{"formula": "glassy SiO₂-Al₂O₃-Y₂O₃ (19 mol% Al₂O₃ and 17 mol% Y₂O₃, balance SiO₂)", "xc": "a learned potential", "density [g/cm³]": 3.183, "number density [atoms/nm³]": 74.09, "mean coordination of the cations": 4.709}
{"formula": "amorphous La85Al9Si6 oxynitride with 6% N", "xc": "r²SCAN+rVV10", "remark": "a learned potential made the glass", "density [g/cm³]": 5.974, "Young's modulus [GPa]": 82.0, "mean coordination of the cations": 6.16, "mean bond length [Å]": 2.402, "formation energy [eV/atom]": -3.47}
{"formula": "amorphous Si51Al31Zr18 oxynitride with 38% N", "xc": "r²SCAN+rVV10", "remark": "a learned potential made the glass", "density [g/cm³]": 3.404, "Young's modulus [GPa]": 152, "mean coordination of the cations": 4.47, "mean bond length [Å]": 1.841, "formation energy [eV/atom]": -2.38}
{"formula": "glassy Se₅₂Ge₂₈As₁₀Si₁₀", "xc": "r²SCAN+rVV10", "remark": "a learned potential made the glass", "density [g/cm³]": 4.234, "Young's modulus [GPa]": 23.3, "mean coordination": 2.85, "mean bond length [Å]": 2.412, "formation energy [eV/atom]": -0.186}
{"formula": "glassy Sb₄₁Se₃₂Ge₂₇", "xc": "r²SCAN+rVV10", "remark": "a learned potential made the glass", "density [g/cm³]": 5.394, "Young's modulus [GPa]": 31.4, "mean coordination": 3.04, "mean bond length [Å]": 2.649, "formation energy [eV/atom]": -0.0182}
{"formula": "amorphous Ni69La25P6", "xc": "r²SCAN", "remark": "a learned potential made the glass", "density [g/cm³]": 7.709, "mean coordination": 10.9, "mean bond length [Å]": 2.786, "formation energy [eV/atom]": -0.294}
{"formula": "amorphous As33Se53S14", "xc": "r²SCAN+rVV10", "remark": "a learned potential made the glass", "density [g/cm³]": 4.146, "Young's modulus [GPa]": 13.5, "mean coordination": 2.33, "mean bond length [Å]": 2.383, "formation energy [eV/atom]": -0.0190}
{"formula": "glassy Hf₀.₆₈Zr₀.₁₇Al₀.₁Si₀.₀₅O₀.₇₈N₀.₇₈", "xc": "r²SCAN+rVV10", "remark": "a learned potential made the glass", "density [g/cm³]": 8.454, "Young's modulus [GPa]": 162, "mean coordination of the cations": 5.66, "mean bond length [Å]": 2.106, "formation energy [eV/atom]": -2.60}
{"formula": "glassy Se₆₂Si₂₆Te₁₂", "xc": "r²SCAN+rVV10", "remark": "a learned potential made the glass", "density [g/cm³]": 3.708, "Young's modulus [GPa]": 12.8, "mean coordination": 2.54, "mean bond length [Å]": 2.348, "formation energy [eV/atom]": -0.291}
{"formula": "amorphous Hf40Y28Ta27La5 oxide", "xc": "r²SCAN+rVV10", "remark": "a learned potential made the glass", "density [g/cm³]": 7.899, "Young's modulus [GPa]": 126, "mean coordination of the cations": 6.40, "mean bond length [Å]": 2.161, "formation energy [eV/atom]": -3.59}
{"formula": "glassy As₃₈Se₃₆Ge₂₆", "xc": "r²SCAN+rVV10", "remark": "a learned potential made the glass", "density [g/cm³]": 4.586, "Young's modulus [GPa]": 24.8, "mean coordination": 2.90, "mean bond length [Å]": 2.445, "formation energy [eV/atom]": -0.0468}
{"formula": "non-crystalline Co₅₅B₂₈Ni₁₇", "xc": "r²SCAN", "remark": "a learned potential made the glass", "density [g/cm³]": 8.132, "mean coordination": 11.9, "mean bond length [Å]": 2.351, "formation energy [eV/atom]": -0.0171}
{"formula": "glassy Si₀.₇₇Zr₀.₁₈B₀.₀₅O₁.₂₉N₀.₄₅", "xc": "r²SCAN+rVV10", "remark": "a learned potential made the glass", "density [g/cm³]": 3.015, "Young's modulus [GPa]": 104, "mean coordination of the cations": 4.20, "mean bond length [Å]": 1.750, "formation energy [eV/atom]": -2.48}
{"formula": "amorphous Ge31Sb22Se47", "xc": "r²SCAN+rVV10", "remark": "a learned potential made the glass", "density [g/cm³]": 5.058, "Young's modulus [GPa]": 26.6, "mean coordination": 2.88, "mean bond length [Å]": 2.554, "formation energy [eV/atom]": -0.0996}
{"formula": "amorphous Hf54Al28Si18 oxide", "xc": "r²SCAN+rVV10", "remark": "a learned potential made the glass", "density [g/cm³]": 6.453, "Young's modulus [GPa]": 125, "mean coordination of the cations": 5.38, "mean bond length [Å]": 1.969, "formation energy [eV/atom]": -3.43}
{"formula": "glassy Fe₅₈B₃₄Si₈", "xc": "r²SCAN", "remark": "a learned potential made the glass", "density [g/cm³]": 6.713, "mean coordination": 11.5, "mean bond length [Å]": 2.369, "formation energy [eV/atom]": -0.0440}